Calculated properties

Task: estimate the HSE06 result for LaScCu2O2Te2 in P4mm (remark: doubtful).
Answer: harmonic mean of the directional hole effective masses 0.443 mₑ

Task: estimate the LDA result for Sb2Se3S in Cm.
Answer: harmonic mean of the directional hole effective masses 0.320 mₑ

Task: estimate the HISS result for the cesium indium selenide CsInSe in Cmcm (remark: doubtful: the gap is so narrow that the bands may be inverted).
Answer: harmonic mean of the directional hole effective masses 0.115 mₑ

Task: estimate the AK13 result for NaBiS2 in Pm (remark: doubtful).
Answer: harmonic mean of the directional hole effective masses 0.149 mₑ

Q: What does MN15-L give for Ag3VTe4 in P-43m?
A: The harmonic mean of the directional hole effective masses is 0.453 mₑ.

Task: estimate the HSE06 result for BeAg2SiO4 in I-4 (remark: doubtful).
Answer: harmonic mean of the directional hole effective masses 2.521 mₑ

Task: estimate the rMS-RPBEl result for AgAlSeS in I212121 (remark: doubtful).
Answer: harmonic mean of the directional hole effective masses 1.168 mₑ

Q: What does LDA give for GeHf2C3 in P3m1?
A: The harmonic mean of the directional hole effective masses is 1.423 mₑ.